First-principles data

compound & space group & case & lab value & functional & result \\
\hline
gallium(III) arsenide & - & [110] axis strained uniaxially by +4.5% & - & MACE-MPA-0 (machine-learned potential) & min. optical phonon freq. at Γ (imag. as negative) 235.1 cm⁻¹ \\
ordered Sn0.125Si0.875 & P-43m, cubic & - & - & DFT-PBEsol & min. optical phonon freq. at Γ (imag. as negative) 89.08 cm⁻¹ \\
vanadium diselenide & - & nanosheet, under an in-plane biaxial strain of +1% & - & SevenNet-0 (machine-learned potential) & min. optical phonon freq. at Γ (imag. as negative) 110.1 cm⁻¹ \\
CdI2-type nickel ditelluride & - & - & - & PBE+D3(BJ) & min. optical phonon freq. at Γ (imag. as negative) 83.47 cm⁻¹ \\
KLi6BiO6 & R-3m, rhombohedral & +1.5% [1-100] uniaxial strain, lateral dimensions fixed & - & DFT-PBE & min. optical phonon freq. at Γ (imag. as negative) 77.63 cm⁻¹; mean electronic dielectric constant ε∞ 3.864; mean long-wavelength refractive index 1.966 \\
TiW & Pm-3m, cubic & -1% equibiaxial strain in (001) & - & DFT-PBEsol & min. optical phonon freq. at Γ (imag. as negative) 247.5 cm⁻¹ \\
ordered In0.75Al0.25P0.25As0.75 & P3m1, trigonal & - & - & DFT (r2SCAN) & min. optical phonon freq. at Γ (imag. as negative) 38.32 cm⁻¹ \\
CaMg2Bi2 & P-3m1, trigonal & - & - & DFT-PBEsol & min. optical phonon freq. at Γ (imag. as negative) 57.22 cm⁻¹ \\
CaZnPt3O8 & R3m, rhombohedral & - & - & MACE-MPA-0 (machine-learned potential) & min. optical phonon freq. at Γ (imag. as negative) 97.34 cm⁻¹ \\
hafnium orthosilicate & I41md, tetragonal & in the GeSiO4 lattice & unstrained HfSiO4 (phase not stated): electronic permittivity = 3.8 & DFT (LDA) & min. optical phonon freq. at Γ (imag. as negative) -153.7 cm⁻¹; mean electronic dielectric constant ε∞ 4.275; mean long-wavelength refractive index 2.067; birefringence (ne − no) 0.040 \\
MoW & Cmmm & on the lattice of TiW & - & DFT-PBE & min. optical phonon freq. at Γ (imag. as negative) 137.5 cm⁻¹ \\
BiIn3O6 & R3, rhombohedral & - & - & DFT-PBEsol & min. optical phonon freq. at Γ (imag. as negative) 106.7 cm⁻¹; mean electronic dielectric constant ε∞ 5.683; mean long-wavelength refractive index 2.384; birefringence (ne − no) -0.091 \\